crystal; symmetry; method; remark; computed band gap Eg [eV]
inverse spinel NiFe2O4; Imma; HSE06+D3; D3 may have made this false; 2.6
LiNO3; R-3c, rhombohedral; BEEF-vdW; -; 3.1